Computed values

Sc<sub>2</sub>Fe<sub>3</sub>Al (P6<sub>3</sub>/mmc), Y substituting for Sc (YSc), 1 out of 12
functional: r2SCAN
substitution energy E<sub>sub</sub>: 0.6 eV

Ti<sub>3</sub>W<sub>4</sub> (R-3m), (0001) surface, film thickness 12.7 Å
functional: LDA
vacuum work function: 4.8 eV

CaYPTe (R3m)
functional: HSE06
V/N: 27 A^3/atom

Hf<sub>4</sub>Ir<sub>4</sub>Co<sub>4</sub>Zn<sub>3</sub>In (P-43m)
functional: PET-OMat-S (machine-learned potential)
formation energy per atom: -0.5 eV/atom